DFT results

r2SCAN+U predicts that Mn1 O3 V1 (P-1) has a volume per atom of 10.6 Å³/atom.
DFT-r2SCAN predicts that Pt9 Sc1 Ti2 (P4/mmm) (remark: metallic, and in good metals electrons carry most of the heat) has a B/G ratio of 2.18, a P-wave velocity VP of 4.79 km/s, a shear sound velocity of 2.56 km/s, a mean sound velocity vm of 2.85 km/s, a θD of 342 K and a minimum lattice contribution to the thermal conductivity of 0.89 W/(m·K).
r2SCAN+U gives Np1 O6 V2 (C2/m) a mean Bader atomic volume of neptunium of 16.6 Å³, a mean Bader atomic volume of vanadium of 6.8 Å³ and a mean Bader atomic volume of oxygen of 12.6 Å³.
DFT-r2SCAN gives Ga2 Mg2 Sr1 Zn2 (R-3m) a zz component of the Ga electric-field-gradient tensor in its principal axis system of 1.42 ×10²¹ V/m², an EFG asymmetry (Ga) of 0.00, a magnitude of e²qQ/h at the Ga site of 5.85 MHz and a highest ν_NQR(Ga) of 2.93 MHz.
r2SCAN+rVV10 gives Ca[B(OH)4]2·2H2O (P2/c) a modulus of rigidity (G) of 19.9 GPa, an elastic modulus of 51.1 GPa, a Poisson ratio of 0.28, a mass per unit volume of 2.00 g/cm³, a bulk modulus (K) of 38.2 GPa and a universal anisotropic index of 1.2. Experiment gives Ca[B(OH)4]2·2H2O (P2/c) a density of 1.88 g/cm³ (hexahydroborite, calculated from X-ray cell).
DFT-r2SCAN predicts that Nb1 Ru3 Ta2 (Pmma) has a Ta 5d electron count per atom (filled states) of 3.8, an occupied Ta 5d band centre relative to EF of -3.05 eV, a Nb 4d electron count per atom (filled states) of 4.0, an occupied Nb 4d band centre relative to EF of -3.60 eV, a Ru 4d electron count per atom (filled states) of 7.3 and an occupied Ru 4d band centre relative to EF of -3.25 eV.
DFT-r2SCAN gives Hf4GaGe7 (I-4m2) a Re(ε) at 633 nm of 7.2 and an ε2 at 633 nm of 29.
DFT-r2SCAN gives B4 Sc1 Ti1 (Immm) a Re(ε) at 633 nm of 9.2 and an ε2 at 633 nm of 17.